{"compound": "cubic Cs₂SnHgBr₆ (cesium tin mercury bromide)", "space_group": "Fm-3m", "system": "In_Sn, 1 out of 4", "method": "r²SCAN", "remark": "doubtful: the k-mesh, or the interpolation on it, may be too coarse", "substitution energy [eV]": -0.73}
{"compound": "tetragonal intermetallic PdNiGa", "space_group": "P4/nmm", "system": "Ag_Pd, 1 out of 8", "method": "r²SCAN", "substitution energy [eV]": 0.84}
{"compound": "orthorhombic Ag₃PTe₄", "space_group": "Pmn2₁", "system": "(110) surface, 11.3 Å thin film", "method": "vdW-DF", "electron affinity χ [eV]": 4.04}
{"compound": "cubic Y₆In₂NO", "space_group": "Fm-3m", "system": "V_Y (q = 0), 40-atom supercell, referenced to the pure elements", "method": "LDA", "remark": "doubtful: it includes the strain energy of another functional's geometry", "defect formation enthalpy ΔH_f [eV]": 2.17}
{"compound": "PtNiAl2", "space_group": "Fm-3m", "method": "EAM (force field)", "elastic stiffness constant C11 [GPa]": 82.62, "elastic stiffness constant C12 [GPa]": 126.1, "elastic stiffness constant C44 [GPa]": 45.32}
{"compound": "Y2RuNi", "space_group": "P4/mmm", "method": "GGA-PBEsol", "unit cell dimension a [Å]": 3.366, "unit-cell parameter c [Å]": 6.620, "ρ [g/cc]": 7.475, "avg. NN distance r_NN [Å]": 2.898, "shortest interatomic distance [Å]": 2.897}
{"compound": "monoclinic V₂Te₉ (vanadium telluride)", "space_group": "C2/c", "system": "Fᵢ (q = 0), 44-atom supercell", "method": "r²SCAN+D3(BJ)-ATM", "remark": "doubtful: the cells may be in different spin or electronic states, so their differences needn't come from the stated change", "total spin moment m_s of the cell [μ_B]": 7, "largest local spin magnetic moment μ_spin [μ_B]": 1.560}
{"compound": "monoclinic Cd₃Hg₂ZnSe₆ (cadmium mercury zinc selenide)", "space_group": "Pm", "system": "Sb_Se (site 5 of 6), 1 out of 12", "method": "r²SCAN+D3(BJ)", "remark": "doubtful: the moment doesn't fit the electron count, so bands are partly filled on this k-mesh", "total spin moment m_s of the cell [μ_B]": 0.764, "largest local spin magnetic moment μ_spin [μ_B]": 0.205}
{"compound": "Pt12AgZn3", "space_group": "P4/mmm", "system": "neutral Pt vacancy (site 5 of 5), 32-atom cell", "method": "MS0", "DOS near E_F (about ±0.4 eV) [states/eV per atom]": 0.745}
{"compound": "cubic intermetallic Cu₂In", "space_group": "Fd-3m", "system": "V_Cu (q = 0), indium-rich, 24 atoms/cell", "method": "GGA-PBEsol", "remark": "doubtful", "defect formation enthalpy ΔH_f [eV]": 1.14}
{"compound": "PtPdGe4", "space_group": "R-3m", "method": "N12", "DOS near E_F (about ±0.4 eV) [states/eV per atom]": 0.403}
{"compound": "tetragonal Sc₂Mn₂CSi₂", "space_group": "I4/mmm", "system": "(100) surface, 9.4 Å thin film", "method": "HSE06", "theoretical energy band gap [eV]": 0.00}
{"compound": "trigonal TaWSe₂Te₂", "space_group": "P3m1", "method": "r²SCAN-L", "DOS near E_F (about ±0.4 eV) [states/eV per atom]": 0.411}
{"compound": "intermetallic Hf₂ZnIn", "system": "(110) slab, ca. 8 Å thick, outermost indium exchanged for magnesium", "method": "v2-sregTM", "DOS near E_F (about ±0.2 eV) [states/eV per atom]": 0.949}
{"compound": "LaScO3", "space_group": "P21/m", "system": "neutral La vacancy, 30-atom cell, from the pure elements", "method": "HSE06", "defect formation enthalpy ΔH_f [eV]": 14.24}
{"compound": "monoclinic AgAuS (silver gold sulfide)", "space_group": "P2₁/m", "method": "r²SCAN+D3(BJ)", "unit cell dimension a [Å]": 4.088, "b-axis length [Å]": 5.952, "unit-cell parameter c [Å]": 5.747}
{"compound": "tetragonal intermetallic CrCu₈", "space_group": "I4/mmm", "system": "(001) surface, 3.6 Å thin film", "method": "GGA-PBEsol", "surface energy γ [J m⁻²]": 1.83}
{"compound": "rhombohedral intermetallic Cu₅Al₂", "space_group": "R-3m", "method": "GGA-PBEsol", "elastic stiffness constant C33 [GPa]": 267.3, "elastic stiffness constant C44 [GPa]": 53.95, "ν_VRH": 0.326, "longitudinal wave speed c_L in a polycrystal [km/s]": 5.444, "isotropic aggregate V_S [km/s]": 2.767, "θ_D from the mean sound velocity [K]": 398.9}
{"compound": "trigonal CdHg₅S₂Te₄", "space_group": "P3m1", "system": "Sb_Te (site 3 of 4), 1 out of 12", "method": "vdW-DF2", "substitution energy [eV]": 0.79}
{"compound": "Mg2AgInS4", "space_group": "Cm", "system": "(010) surface, 6.1 Å film", "method": "PET-OMat-S (machine-learned potential)", "surface energy γ [J m⁻²]": 0.46}
{"compound": "monoclinic NpSe₃ (neptunium selenide)", "space_group": "P2₁/m", "method": "rVV10", "cell volume per atom [Å³/atom]": 27.7}
{"compound": "cubic MgHg₃Se₄ (magnesium mercury selenide)", "space_group": "P-43m", "system": "I_Se, 1 out of 16", "method": "LDA", "remark": "doubtful: it includes the strain energy of another functional's geometry", "substitution energy [eV]": 0.05}
{"compound": "monoclinic TiAlNb₂C₄ (titanium aluminum niobium carbide)", "space_group": "C2/m", "system": "(010) surface, 6.2 Å thin film", "method": "r²SCAN", "workfunction [eV]": 3.81}
{"compound": "tetragonal UNiSb₂ (uranium nickel antimonide)", "space_group": "P4/nmm", "system": "(101) surface, 7.7 Å thin film", "method": "GGA-PBEsol", "workfunction [eV]": 4.44}